Calculated properties

tetragonal Ru3RhNiAl5 (P4mm, tetragonal) | GGA-PBEsol (remark: doubtful) | density of states within about 0.2 eV of the Fermi level 0.506 states/eV per atom
Ca3V2O8 (C2/m), -2.25% uniaxial strain along [010] | PET-OMat-S (machine-learned potential) | volume 13.6 Å³ per atom
tetragonal PdSi3P4 (I-42m, tetragonal) | SevenNet-l3i5 (machine-learned potential) | shear modulus (Hill average) 16.28 GPa | Young's modulus (Hill average) 45.93 GPa | elastic constant C11 96.10 GPa | elastic constant C12 81.05 GPa | elastic constant C13 77.57 GPa | elastic constant C33 107.5 GPa
InB2N3 (P63/m), at 2 GPa | optB88-vdW | volume 10.9 Å³ per atom
C14H8N2 (P21) | DD-r2SCANH (remark: doubtful: this method may have relaxed the cell to another structure than the given one) | calculated band gap 4.58 eV
trigonal NaBa3Ta2O9 (P-3m1, trigonal), [1-100], [11-20] shear strain component = +1.8% | HSE06 hybrid DFT | calculated band gap 0.00 eV
orthorhombic MgPb4Zn2Te7 (Imm2, orthorhombic) | vdW-DF2 (remark: doubtful: it includes the strain energy of another functional's geometry) | formation energy -0.39 eV per atom
Ni3Al2 (P4/mbm), at 6 GPa | r2SCAN meta-GGA | volume 11.6 Å³ per atom